First-principles data

compound, space group, case, functional, remark, result, experimental value
YTiIr2Al, I-4m2, -, PBEsol, without LO-TO splitting, highest-frequency Γ mode without LO–TO splitting 360 cm⁻¹, -
Mn2RhB2, Cmmm, -, HSE06, -, theoretical band-gap energy 0.00 eV, -
wurtzite SiGe, -, -, PBE0-1/3+SOC, -, theoretical band-gap energy 1.95 eV, "Si0.5Ge0.5 (alloy, amorphous): optical gap 1.43 eV (film, hydrogenated a-Si,Ge:H, about 50 at.% Ge, magnetron sputtered, Tauc plot)"
Bi2O2Se, I4/mmm, -, HSE06, -, theoretical band-gap energy 1.13 eV, -
RbSbF6, R-3, -, SevenNet-l3i5 (machine-learned potential), doubtful: it relaxed to a cell whose proportions differ from the given one's by over 8%, lowest optical phonon frequency at Γ (imaginary shown as negative) 50.96 cm⁻¹, -
Ba6Cu2AuBi3, Immm, -, PET-MAD-S 1.6 (machine-learned potential), -, bulk modulus B0 28 GPa, -
Rb4OSe, P4/mmm, -, SevenNet-0 (machine-learned potential), -, atomic volume 36.1 Å^3/atom, -
Mg2CdZnO4, R3m, "ε_[0001] = +1%, uniaxial", MACE-MPA-0 (machine-learned potential), -, atomic volume 10.8 Å^3/atom, -
Nb3Rh, Pm-3n, "biaxial ε∥ = -2%, (111) plane", HSE06, without LO-TO splitting, highest-frequency Γ mode without LO–TO splitting 335 cm⁻¹, -
Na2Ga2OSe3, C2, "ε_[010] = +1%, uniaxial", r2SCAN, without LO-TO splitting, highest-frequency Γ mode without LO–TO splitting 625 cm⁻¹, -
RbNa2TeH, P4/mmm, -, MACE-MPA-0 (machine-learned potential), -, elastic stiffness constant C44 7.21 GPa; Poisson's ratio (Voigt–Reuss–Hill average) 0.288; vL (polycrystal) 3.479 km/s; transverse elastic wave velocity in the polycrystal 1.898 km/s; θD from the mean sound velocity 212.0 K, -
Mg3Cu2, P-3m1, at the lattice parameters of Mg3Zn2, HSEsol+SOC, -, D(E) averaged from about 0.2 eV below to about 0.2 eV above EF 0.438 states/eV per atom, -
Ga3AlPAs3, R3m, -, PBEsol, -, formation energy from the elements -0.36 eV atom⁻¹, -
LiHfPtGa, F-43m, -, r2SCAN, -, atomic volume 15.3 Å^3/atom, -
Ge3Se2Te, C2/c, -, r2SCAN, -, atomic volume 23.9 Å^3/atom, -
In3BP4, P-4m2, on the lattice of Ga3BP4, r2SCAN, doubtful: the gap is so narrow that the bands may be crossed or inverted, theoretical band-gap energy 0.06 eV, -